| Formula | System | Functional | Remark | Result |
|---|---|---|---|---|
| the aqueous cleavage of the Si-C bond of Si(OH)F2-CH3 (a cluster model of a low-k organosilicate) by NH2O⁻ | 3 further explicit waters, etchant at 1 mol/L, associative path | PBE0-D3(BJ)/SMD//B3LYP-D4 | this method missed its lab check | ΔG‡(25 °C, largest rise from reactants or any earlier minimum, incl. off-path) 119.3 kJ/mol; log10 of the Eyring rate constant per bond (s⁻¹) at 25 °C and 1 M etchant -8.1 |
| bare GaAs (110) substrate | Cl atom (bonded to Ga of the surface) of reacted Cl2 (split into Cl (on As) and Cl (on Ga)), adsorption density 0.74 nm⁻² | PBEsol ΔSCF on r2SCAN+rVV10 geometries | not checked against measurements; other products may be lower | chemical shift ΔEb of the chlorine 2p3/2 binding energy relative to chlorine bonded to chlorine in Cl2 vapour -4.99 eV |
| reaction TiCp2* → Ti(cyclo[CCHCHCHCH])(Cp)* + H* on Si-terminated C49-TiSi2(021) (axes a < c < b) | - | RPBE//rev-vdW-DF2 | this method puts whole depositions too far uphill; the surface itself rearranges | ΔE of reaction with adsorbates at infinite separation -0.92 eV |
| diamond(100)-(2×1), with one H on each dimer atom, after replacing 11.9 H per nm² by F | removal of one surface atom as CF4(g), cell area 1.01 nm² | RPBE//r2SCAN+rVV10 | not checked against measurements; an upper bound | energy required for removal at the least strongly held site found, any ligands being taken from the surface 5.78 eV |
| amorphous In-Zn oxide (In:Zn = 5:1) | In atom (bonded to 6 O; 3.80 Å from the defect) at interstitial H (charge -1; as a hydroxyl; nearest metals Zn at 2.4 Å, Zn at 2.4 Å, Zn at 2.5 Å, In at 2.5 Å and In at 3.1 Å) | r2SCAN | not checked against measurements; a learned potential made the glass; metals trap two of the electrons, and in HSE06 such forms are almost never as stable as charge +1; includes a lasting rearrangement of the glass; without the cell's charged background, about 0.2 eV higher per unit of positive charge; with the core hole its sign may differ | In 1s binding energy shift in the initial-state approximation, relative to the In mean in the pristine film -0.47 eV; initial-state In 1s core-level shift (CLS) from the same atom's binding energy in the pristine structure -0.10 eV |
| SiH3SiH2 adsorbed on Ni/Si-terminated NiSi(111) precovered with 7.8 Ni per nm² | 1.16 nm² cell | optB88-vdW//rev-vdW-DF2 | the same calculation in rev-vdW-DF2 missed its lab check on clean surfaces; an adsorbate has partly split; an adsorbed state may be short-lived | formation energy relative to SiH4(g) and H2(g) -2.47 eV; ΔΔE_ads vs. clean surface (positive = weaker binding) -1.46 eV |
| CH3CH2O(ads) on Rh(111) at a preadsorbed hfac coverage of 1.3 nm⁻² | 1.57 nm² cell, hfac: hexafluoroacetylacetonate | rev-vdW-DF2 | - | net charge of the adsorbed species by Bader analysis -0.33 e; change in work function due to adsorption -0.33 eV; top harmonic vibrational frequency of the adsorbed species 3012 cm-1 |
| reaction Ru(cymene)(chd)* → Ru(cymene)* + chd* on Ru(0001) precovered with 7.5 O per nm² | 1.59 nm² cell, chd: 1,3-cyclohexadiene, cymene: p-cymene | harmonic transition-state theory on r2SCAN+rVV10//rev-vdW-DF2 | the same calculation in rev-vdW-DF2 missed its lab check on clean surfaces' barriers; includes a transfer of charge that depends on the cell, and is probably overstated; the path may rise further; only an estimate, as no saddle converged; may be too fast, as any rise to the separated fragments isn't counted | log10 kf(200 °C) in s⁻¹ 2.7; log10 kf(300 °C) in s⁻¹ 4.4; log10 kf(400 °C) in s⁻¹ 5.6 |
| amorphous 1:1:2 indium-gallium-zinc oxide | O atom (bonded to 2 In and 1 Ga at 1.81 to 2.13 Å), sample 7, generated by quenching, no defect introduced | r2SCAN with semicore states | such values missed their lab check; a learned potential made the glass | nuclear quadrupole coupling constant C_Q of ¹⁷O 4.37 MHz |
| N occupying the oxygen site in amorphous 4:1:1 In-Ga-Zn oxide | averaged over 4 sites, 3 In in the first shell of the replaced O | HSE06 | a learned potential made the glass; not checked against measurements, and a related check on crystals missed; a single hole may be bound too weakly | E_CBM - E(0/1+) 0.45 eV |
| Ru at the fcc Ir Σ9 (221)[1-10] symmetric tilt GB | Ir substitutional site, 0.6 Å off the boundary plane, 1 solute/0.89 nm² | r2SCAN | this method missed its lab check | ΔE_seg (bulk Ir substitutional reference, negative = exothermic segregation) 0.19 eV |
| a free-standing (011) film of 8 cation layers cut from polar orthorhombic (Pca21) HfO2 | polar axis c, with 2 × (F⁻ added on the positive face and O replaced by F on the negative face) per 37 Å² cell | HSE06 on r2SCAN+rVV10 geometries | not checked against measurements; the bare film is only metastable; it may have no barrier to the lower form; only metastable | IP − IP_bare (each from the bulk valence band edge and averaged over both faces) -0.27 eV |